First-principles data

Compound  Case  Theory  Remark  Result
polar Pca2₁ ZrO2 containing Mg on 3.12% of cation sites together with compensating O-site vacancies on 1.56% of O sites  (001) layer biaxially strained by +1%, one Zr31MgO63 quasirandom cell, no configurational averaging  r²SCAN+rVV10  -  ρ 5.828 g/cm³; effective phonon frequency of the polar modes 294 1/cm
amorphous Ir45Ta55  without spin  PBEsol on rescaled r²SCAN cells  not checked against measurements; a learned potential made the glass  ρ 18.66 g/cm³